DFT results

- amorphous Ga-Zn oxide (Ga:Zn = 5:1), Ga atom (bonded to 4 O at 1.79 to 1.89 Å) (the lower in coupling of 2 such), defect-free, quenched sample 6: HSE06 on r2SCAN geometries (remark: such values missed their lab check; a learned potential made the glass) gallium-71 quadrupolar coupling C_Q -22.5 MHz